inward diffusion of S at the Ni/Si-terminated NiSi(111) surface (axes b < a < c, 1.3 S atoms/nm², from its most stable site up to 2.15 Å deep to that 2.15 to 4.3 Å deep) was studied in RPBE on rescaled rev-vdW-DF2 geometries (remark: not checked against measurements; a whole plane shifted sideways, so it may depend on the slab's size; metastable, as a structure with a displaced host atom lies over 1 eV lower; the saddle leads to a state with a displaced host atom; not the effective barrier, as the route passes a lower minimum that would trap the atom), where its ETS − EIS without zero-point energy equals 0.08 eV.
outward diffusive transport of N at the mixed Al–Ni termination of NiAl(110) (the most weakly bound atom of an adsorbed layer of 10.0 N atoms/nm² (7 per cell), with the others left on the surface, from its most stable site up to 2.15 Å deep to that on the surface) was studied in BEEF-vdW on rescaled rev-vdW-DF2 geometries (remark: not checked against measurements; the layer reconstructs the surface, and other reconstructions may be lower; not the effective barrier, as the route passes a lower minimum that would trap the atom), where its ETS − EIS without zero-point energy equals 0.86 eV.
Within r2SCAN+rVV10 on rescaled rev-vdW-DF2 geometries, inward diffusion of O at the Si-terminated TaSi2(10-12) surface (the most weakly bound atom of an adsorbed layer of 4.9 O atoms/nm² (5 per cell), with the others left on the surface, from its most stable site up to 2.15 Å deep to that 2.15 to 4.3 Å deep) (remark: not checked against measurements; not the effective barrier, as the route passes a lower minimum that would trap the atom) is found to have an ETS − EIS without zero-point energy of 2.60 eV.
Within BEEF-vdW on rescaled rev-vdW-DF2 geometries, F diffusing outward at the Ru/Si-terminated (110) surface of RuSi in the CsCl structure (the most weakly bound atom of an adsorbed layer of 9.6 F atoms/nm² (7 per cell), with the others left on the surface, from its most stable site 2.15 to 4.3 Å deep to that up to 2.15 Å deep) (remark: not checked against measurements; the saddle leads to a state with a displaced host atom; not the effective barrier, as the route passes a lower minimum that would trap the atom) is found to have an ETS − EIS without zero-point energy of 0.31 eV.
Within rev-vdW-DF2, inward diffusion of chlorine at the Si-terminated (021) surface of C49 TiSi2 (axes a < c < b, 1.2 Cl atoms/nm², from its most stable site up to 2.37 Å deep to that 2.37 to 4.73 Å deep) (remark: not checked against measurements; the real surface would probably be partly covered by its own adatoms; metastable, as a structure with a displaced host atom lies over 1 eV lower; the saddle leads to a state with a displaced host atom; not the effective barrier, as the route passes a lower minimum that would trap the atom) is found to have an ETS − EIS without zero-point energy of 1.85 eV.
C diffusion toward the bulk at the Ru(10-11) surface (1.5 C atoms/nm², from its most stable site up to 2.15 Å deep to that 2.15 to 4.3 Å deep) was studied in RPBE on rescaled rev-vdW-DF2 geometries (remark: not checked against measurements; not the effective barrier, as the route passes a lower minimum that would trap the atom), where its ETS − EIS without zero-point energy equals 1.91 eV.
Within r2SCAN+rVV10 on rescaled rev-vdW-DF2 geometries, diffusion of F toward the bulk at the Si/Ti-terminated TiSi(210) surface (axes b < c < a, the most weakly bound atom of an adsorbed layer of 10.3 F atoms/nm² (10 per cell), with the others left on the surface, from its most stable site up to 2.15 Å deep to that 2.15 to 4.3 Å deep) (remark: not checked against measurements; metastable, as a structure with a displaced host atom lies over 1 eV lower; not the effective barrier, as the route passes a lower minimum that would trap the atom) is found to have an ETS − EIS without zero-point energy of 0.95 eV.
Within r2SCAN+rVV10 on rescaled rev-vdW-DF2 geometries, outward diffusive transport of O at the mixed Al–Co termination of CoAl(110) (the most weakly bound atom of an adsorbed layer of 10.3 O atoms/nm² (7 per cell), with the others left on the surface, from its most stable site 2.15 to 4.3 Å deep to that up to 2.15 Å deep) (remark: not checked against measurements; the slab may have a lower magnetic state; magnetic, but relaxed without spin; not the effective barrier, as the route passes a lower minimum that would trap the atom) is found to have an ETS − EIS without zero-point energy of 0.07 eV.